WBO3 [P63/m] / Boltzmann equation in r2SCAN+U (remark: without scattering by spins) / r2SCAN+U Boltzmann-transport phonon thermal conductivity anisotropy factor (highest/lowest direction) at T = 300 K: 1.72 / smallest principal value of the lattice thermal conductivity tensor at 300 K from the Boltzmann transport equation with r²SCAN+U: 15.51 W m⁻¹ K⁻¹ / average lattice thermal conductivity at 300 K from the Boltzmann transport equation with r2SCAN+U: 19.23 W m⁻¹ K⁻¹ / average lattice thermal conductivity at 300 K for a grain size of 20 nm (r2SCAN+U): 5.4 W m⁻¹ K⁻¹
SrCu2O3 [Cmmm, no. 65] / Boltzmann equation in r2SCAN+U (remark: without scattering by spins) / r2SCAN+U Boltzmann-transport phonon thermal conductivity anisotropy factor (highest/lowest direction) at T = 300 K: 2.75 / smallest principal value of the lattice thermal conductivity tensor at 300 K from the Boltzmann transport equation with r²SCAN+U: 4.62 W m⁻¹ K⁻¹ / isotropically averaged lattice contribution to the thermal conductivity at 300 K (DFT+U, r2SCAN functional): 8.60 W m⁻¹ K⁻¹
Ag3Cu8AuO6 [P-1, no. 2] / Boltzmann equation in r2SCAN+U / r2SCAN+U Boltzmann-transport phonon thermal conductivity anisotropy factor (highest/lowest direction) at T = 300 K: 1.42 / smallest principal value of the lattice thermal conductivity tensor at 300 K from the Boltzmann transport equation with r²SCAN+U: 1.38 W m⁻¹ K⁻¹ / mean phonon Γ/ω at 300 K (r2SCAN+U BTE): 3.68 % / average lattice thermal conductivity at 300 K from the Boltzmann transport equation with r2SCAN+U: 1.62 W m⁻¹ K⁻¹
Ni6O7 [P-1, no. 2] / Boltzmann equation in r2SCAN+U (remark: without scattering by spins) / r2SCAN+U Boltzmann-transport phonon thermal conductivity anisotropy factor (highest/lowest direction) at T = 300 K: 1.26 / smallest principal value of the lattice thermal conductivity tensor at 300 K from the Boltzmann transport equation with r²SCAN+U: 8.30 W m⁻¹ K⁻¹ / isotropically averaged lattice contribution to the thermal conductivity at 300 K (DFT+U, r2SCAN functional): 9.70 W m⁻¹ K⁻¹